We ran transition-state theory on optB88-vdW//r²SCAN+rVV10 on the reaction 2 CH3SO3* → C2H6SO3* + SO3* at a full inhibitor layer of methanesulfonic acid (bound by MeSO3H → CH3SO3* + ½ H2; 5.4 per nm²) on pristine Cu(111) (1.48 nm² cell) (remark: r2SCAN+rVV10 missed its lab check on layers' densities and losses; faster ways of decomposing weren't searched; other bonds change too; the product can fall back, so it assumes a further step that takes 1 s; the products may lie far above their lowest places; with estimated vibrations) and found that its common logarithm of the net per-site reaction rate in s⁻¹ at 150 °C, competition from other reactions ignored is -9.4, its common logarithm of the net per-site reaction rate in s⁻¹ at 250 °C, competition from other reactions ignored is -7.6, its common logarithm of the net per-site reaction rate in s⁻¹ at 350 °C, competition from other reactions ignored is -6.4 and its common logarithm of the net per-site reaction rate in s⁻¹ at 450 °C, competition from other reactions ignored is -5.5.

We ran transition-state theory on r²SCAN+rVV10 on the reaction [C2H6N]* + Ru(EtCp)2 → EtCp* + [C2H6N]Ru(EtCp) (Ru(EtCp)2 = bis(ethylcyclopentadienyl)ruthenium) at a full inhibitor layer of (dimethylamino)trimethylsilane (bound by SiMe3(NMe2) → SiC3H9* + C2H6N*; 0.8 per nm²) on bare amorphous HfO2 (1.19 nm² cell, gas at 10 Pa) (remark: not checked against measurements; an unconfirmed saddle; one patch of a glass that a learned potential made; the separated products may be too high; with estimated vibrations) and found that its common logarithm of the net per-site reaction rate in s⁻¹ at 150 °C, competition from other reactions ignored is -32.3, its common logarithm of the net per-site reaction rate in s⁻¹ at 250 °C, competition from other reactions ignored is -26.2 and its common logarithm of the net per-site reaction rate in s⁻¹ at 350 °C, competition from other reactions ignored is -22.1.

We ran transition-state theory on rev-vdW-DF2//r²SCAN+rVV10 on the reaction MoCl5 → MoCl4* + Cl* at a full inhibitor layer of octylphosphonic acid (bound by OctPO3H2 → PC8H18O3* + ½ H2; 5.0 per nm²), less one molecule per cell, on clean TiN(100) surface (1.78 nm² cell, gas at 10 Pa) (remark: not checked against measurements; a product has no bond to the surface, and might desorb; an unconfirmed saddle; each molecule is taken to wait as the bound ion; the adsorbed precursor is ionized, so this holds only at about one per cell; the product can fall back, so it assumes a further step that takes 1 s; with estimated vibrations) and found that its common logarithm of the net per-site reaction rate in s⁻¹ at 250 °C, competition from other reactions ignored is -2.4, its common logarithm of the net per-site reaction rate in s⁻¹ at 400 °C, competition from other reactions ignored is -5.2 and its common logarithm of the net per-site reaction rate in s⁻¹ at 550 °C, competition from other reactions ignored is -6.9.

When the reaction C6H6O3P* + H* → PhPO3H2 at a full inhibitor layer of phenylphosphonic acid (bound by PhPO3H2 + OH* → PC6H6O3* + H2O; 3.4 per nm²) on amorphous SiO2 with 4.1 OH per nm² (1.45 nm² cell) is calculated with transition-state theory on optB88-vdW//r²SCAN+rVV10 (remark: r2SCAN+rVV10 missed its lab check on layers' densities and losses; one patch of a glass that a learned potential made; the loss may only thin the layer; the saddle may be that of another motion; the slab has a lower form), the common logarithm of the net per-site reaction rate in s⁻¹ at 150 °C, competition from other reactions ignored is -22.0, the common logarithm of the net per-site reaction rate in s⁻¹ at 250 °C, competition from other reactions ignored is -13.8, the common logarithm of the net per-site reaction rate in s⁻¹ at 350 °C, competition from other reactions ignored is -8.2 and the common logarithm of the net per-site reaction rate in s⁻¹ at 450 °C, competition from other reactions ignored is -4.2.

When the reaction Hf(NEtMe)4 → Hf(NEtMe)3* + NEtMe* (Hf(NEtMe)4 = tetrakis(ethylmethylamido)hafnium) on H-covered Ru(0001) (1 ML, fcc sites) (1.01 nm² cell, gas at 10 Pa) is calculated with transition-state theory on rev-vdW-DF2//r²SCAN+rVV10 (remark: this method missed its lab check on sticking probabilities; a lower path may exist; another reaction may be faster; crowded by its periodic images; the product can fall back, so it assumes a further step that takes 1 s; with estimated vibrations), the common logarithm of the net per-site reaction rate in s⁻¹ at 150 °C, competition from other reactions ignored is -11.5, the common logarithm of the net per-site reaction rate in s⁻¹ at 250 °C, competition from other reactions ignored is -12.5, the common logarithm of the net per-site reaction rate in s⁻¹ at 350 °C, competition from other reactions ignored is -13.1 and the common logarithm of the net per-site reaction rate in s⁻¹ at 450 °C, competition from other reactions ignored is -13.5.

We ran transition-state theory on r²SCAN+rVV10 on the reaction [C6H5N]H* + AlMe2(OiPr) → [C6H5N]AlMe(OiPr)* + CH4 (AlMe2(OiPr) = isopropoxodimethylaluminium) at a full inhibitor layer of aniline (bound by aniline → C6H6N* + ½ H2; 2.7 per nm²) on pristine W(110) (1.48 nm² cell, gas at 10 Pa) (remark: not checked against measurements; with estimated vibrations) and found that its common logarithm of the net per-site reaction rate in s⁻¹ at 150 °C, competition from other reactions ignored is -2.2, its common logarithm of the net per-site reaction rate in s⁻¹ at 250 °C, competition from other reactions ignored is -1.7 and its common logarithm of the net per-site reaction rate in s⁻¹ at 350 °C, competition from other reactions ignored is -1.9.

We ran transition-state theory on r²SCAN+rVV10 on the reaction Ru(acac)(CO)2* + H2 → RuH(CO)2* + Hacac on β-Si3N4(0001) with 6.0 OH and 6.0 NH per nm², carrying the product of O-H* + Ru(acac)2(CO)2 → O-Ru(acac)(CO)2* + Hacac (1.50 nm² cell, gas at 10 Pa) (remark: not checked against measurements; the precursor's own reaction is doubtful; the slab has a lower form) and found that its common logarithm of the net per-site reaction rate in s⁻¹ at 150 °C, competition from other reactions ignored is -3.2, its common logarithm of the net per-site reaction rate in s⁻¹ at 250 °C, competition from other reactions ignored is -2.1, its common logarithm of the net per-site reaction rate in s⁻¹ at 350 °C, competition from other reactions ignored is -1.4 and its common logarithm of the net per-site reaction rate in s⁻¹ at 450 °C, competition from other reactions ignored is -0.9.

We ran transition-state theory on optB88-vdW//r²SCAN+rVV10 on the reaction [C4H10O3P]H* + Ru(EtCp)2 → [C4H10O3P]Ru(EtCp)* + EtCpH (Ru(EtCp)2 = bis(ethylcyclopentadienyl)ruthenium) at a full inhibitor layer of butylphosphonic acid (bound by BuPO3H2 + OH* → PC4H10O3* + H2O; 4.5 per nm²) on hydroxylated monoclinic ZrO2(-111) facet bearing 4.5 bridging OH groups per square nanometer (1.33 nm² cell, gas at 10 Pa) (remark: not checked against measurements; the reference layer relaxed to a lower form; with estimated vibrations) and found that its common logarithm of the net per-site reaction rate in s⁻¹ at 150 °C, competition from other reactions ignored is -25.6.